Simulation summary

Al1 Fe2 Ti1 [Fm-3m] by r2SCAN -> D_calc 6.38 g/cm³, total DOS at the Fermi energy 0.78 per eV per atom
Ga4 Se5 Zn1 [P-3m1] by HSE06+D3 -> E_form -0.66 eV atom⁻¹